Q: What does MS2 give for hexagonal Mo1 N2 V1 [P-6m2, hexagonal]?
A: The density of states within about 0.2 eV of the Fermi energy is 0.482 states/eV per atom and the average electron speed at the Fermi level is 4.296 10⁵ m/s.

Q: What does PBEsol give for TiVO4 [P-421m] (-3% biaxial strain in the (100) plane)?
A: The cell length c is 5.612 Å, the mass density is 4.590 g/cm3, the average nearest-neighbor distance is 1.889 Å, the minimum distance from V to its nearest neighbors is 1.871 Å, the distance from V to its farthest first-shell neighbor is 1.941 Å and the lattice strain perpendicular to the (100) planes is 3.565 %.

As measured, Al0.8Ga0.2Sb (alloy, F-43m) has a band gap of 1.49 eV (300 K, cast ingot, p-type 8.6e17 to 2.8e18 cm-3, optical).
Q: What does HSE06@PBE give for GaAl4Sb5 [Imm2] (-0.75% biaxial strain in the (010) plane)?
A: The theoretical minimum direct band gap is 1.797 eV.

Q: What does r2SCAN give for hexagonal Mo1 S4 Ta1 [P-6m2, hexagonal] (remark: doubtful: it includes the strain energy of another functional's geometry)?
A: The formation energy is -1.08 eV atom⁻¹.